Calculated properties

Q: What does DFT (PBEsol) give for CoSi2 (Fm-3m) (fluorite-type structure, under a constant hydrostatic tension of 2 GPa, in shear on (001) along [110], other stresses relaxed, stress and strain counted from the hydrostatic state) (remark: past the first instability in r2SCAN)?
A: The true shear stress (at 14% shear strain) is 9.77 GPa, the true shear stress (at 17.5% shear strain) is 11.5 GPa, the true shear stress (at 21% shear strain) is 15.1 GPa, the true shear stress (at 24.5% shear strain) is 18.6 GPa, the true shear stress (at 28% shear strain) is 21.6 GPa and the true shear stress (at 31.5% shear strain) is 23.7 GPa.

Task: estimate the RPBE result for copper monoiodide (CuI) (No. 216) (under (111)[-1-12] shear, all other stress components relaxed).
Answer: true shear stress (at 21% shear strain) 2.47 GPa, true shear stress (at 22.8% shear strain) 2.60 GPa, true shear stress (at 23.4% shear strain) 2.64 GPa and true shear stress (at 24.5% shear strain) 2.58 GPa

Q: What does r2SCAN meta-GGA give for Si2N2O (Cmc21) (sinoite structure, axes c < b < a, in shear on (100) along [001], other stresses relaxed)?
A: The true shear stress (at 34.1% shear strain) is 18.6 GPa and the true shear stress (at 35% shear strain) is 16.3 GPa.

Q: What does r2SCAN meta-GGA give for niobium disilicide (NbSi2) (No. 180) (C40, [-12-10](0001) shear, all other σij = 0)?
A: The true shear stress (at 1.4% shear strain) is 2.04 GPa, the true shear stress (at 3.5% shear strain) is 5.07 GPa, the true shear stress (at 7% shear strain) is 9.98 GPa, the true shear stress (at 10.5% shear strain) is 14.6 GPa, the true shear stress (at 14% shear strain) is 18.6 GPa and the true shear stress (at 17.5% shear strain) is 21.5 GPa.

Q: What does RPBE give for a periodically ordered alloy containing 1 Sn_In per 8 In lattice sites in indium monophosphide (InP) (No. 216) (F-43m In7SnP8 cell, zero net charge, (111)[11-2] shear deformation with all other strains free to relax)?
A: The true shear stress (at 42% shear strain) is 3.40 GPa, the true shear stress (at 45.5% shear strain) is 3.41 GPa, the true shear stress (at 47.2% shear strain) is 3.40 GPa and the true shear stress (at 49% shear strain) is 3.24 GPa.

Task: estimate the r2SCAN meta-GGA result for hafnium(III) nitride (HfN) (No. 225) (under (111)[11-2] shear, all other stress components relaxed).
Answer: true shear stress (at 21% shear strain) 34.0 GPa and true shear stress (at 24.5% shear strain) 37.2 GPa

Q: What does r2SCAN meta-GGA give for platinum cobaltate (PtCoO2) (No. 166) (delafossite structure, in shear on (0001) along [0-110], other stresses relaxed) (remark: run without spin, though a magnetic state lies lower at the highest stress)?
A: The true shear stress (at 1.4% shear strain) is 1.19 GPa, the true shear stress (at 3.5% shear strain) is 3.00 GPa, the true shear stress (at 7% shear strain) is 6.09 GPa, the true shear stress (at 10.5% shear strain) is 9.34 GPa, the true shear stress (at 14% shear strain) is 12.8 GPa and the true shear stress (at 17.5% shear strain) is 16.5 GPa.

Q: What does r2SCAN meta-GGA give for cadmium monosulfide (CdS) (No. 216) (under (111)[1-10] shear, all other stress components relaxed)?
A: The true shear stress (at 1.4% shear strain) is 0.17 GPa, the true shear stress (at 3.5% shear strain) is 0.41 GPa, the true shear stress (at 7% shear strain) is 0.80 GPa, the true shear stress (at 10.5% shear strain) is 1.15 GPa, the true shear stress (at 14% shear strain) is 1.44 GPa and the true shear stress (at 17.5% shear strain) is 1.68 GPa.

Task: estimate the DFT (PBEsol) result for ZnS (F-43m) (in shear on (111) along [11-2], other stresses relaxed).
Answer: true shear stress (at 1.4% shear strain) 0.35 GPa, true shear stress (at 3.5% shear strain) 0.86 GPa, true shear stress (at 7% shear strain) 1.62 GPa, true shear stress (at 10.5% shear strain) 2.28 GPa, true shear stress (at 14% shear strain) 2.84 GPa and true shear stress (at 17.5% shear strain) 3.31 GPa

Q: What does RPBE give for ruthenium monosilicide (RuSi) (No. 221) ((110)[001] shear at a constant hydrostatic pressure of 8 GPa, other stress components relaxed, stress and strain relative to the hydrostatic state) (remark: past the first instability in r2SCAN)?
A: The true shear stress (at 14% shear strain) is 12.7 GPa, the true shear stress (at 17.5% shear strain) is 14.9 GPa, the true shear stress (at 21% shear strain) is 16.3 GPa, the true shear stress (at 24.5% shear strain) is 17.0 GPa, the true shear stress (at 28% shear strain) is 17.3 GPa and the true shear stress (at 31.5% shear strain) is 17.3 GPa.

Task: estimate the RPBE result for Al3 Ru2 (No. 139) (Os2Al3-type phase, under pure shear stress on (010) along [100]) (remark: past the first instability in r2SCAN).
Answer: true shear stress (at 24.5% shear strain) 21.7 GPa, true shear stress (at 28% shear strain) 23.2 GPa, true shear stress (at 30.3% shear strain) 23.6 GPa, true shear stress (at 31.5% shear strain) 23.6 GPa, true shear stress (at 32.4% shear strain) 23.3 GPa and true shear stress (at 33.2% shear strain) 17.7 GPa

Task: estimate the RPBE result for cadmium(II) telluride (CdTe) (No. 216) (under (110)[1-10] shear, all other stress components relaxed).
Answer: true shear stress (at 42% shear strain) 2.54 GPa and true shear stress (at 45.5% shear strain) 2.73 GPa